1. cubic KMgF3(100)/tetragonal BaHfN2(001): r2SCAN+rVV10 ideal work of separation (W_sep) 2.13 J m⁻², smallest cross-interface atomic separation 2.11 Å, interface dipole barrier 1.38 eV